Calculated properties

monoclinic zirconia [P2₁/c, monoclinic], oxygen–zirconium divacancy (Va_O–Va_Zr), charge -1, spin 1/2, on the O site with 3 Zr at a mean 2.09 Å, about C1 symmetry, nucleus: Zr with 7 O at 2.06 to 2.26 Å, 2.22 Å from the atom with the most spin / HSE (remark: this charge is never the stable one; the isotropic part lacks core polarization) / axial ⁹¹Zr hyperfine coupling b (A∥ = a + 2b): 0.28 MHz